First-principles data

With r²SCAN, we obtain for a Zn atom (bonded to 5 O; 3.62 Å from the defect) at an O vacancy (charge +2; the missing O was bonded to 1 In and 3 Zn; nearest metals Zn at 2.3 Å, In at 2.3 Å, Zn at 2.6 Å, Zn at 2.7 Å and Zn at 2.7 Å) in amorphous In-Zn-O with In:Zn = 1:3 (remark: such values missed their lab check; a learned potential made the glass; the sign means little, as η is near 1) a quadrupole coupling C_Q of ⁶⁷Zn of 20.1 MHz and a field-gradient asymmetry η of 0.96.